Computed values

| formula | symmetry | system | theory | result |
|---|---|---|---|---|
| VO2 | - | (100) surface slab, about 11 Å thick, with S for the outermost O | PW91 | magnetic moment 0.33 μB per atom |
| LaYSc2O6 | Cm | (010) surface, 5.2 Å film | HSE | CBM depth below vacuum 1.34 eV |